When antipolar Pbca-Hf₀.₅Zr₀.₅O₂ with 3.12% of the host cations replaced by barium and 1.56% of the oxygen sites left vacant to compensate (epitaxially strained to the (111) plane of the polar phase at +2% biaxial strain, in its own lowest-energy orientation, single Zr₁₆Hf₁₅BaO₆₃ SQS) is calculated with HSE06 on r²SCAN+rVV10 geometries (remark: not checked against measurements), the relative energy with respect to the ferroelectric Pca2_1 film is -1.4 meV per formula unit.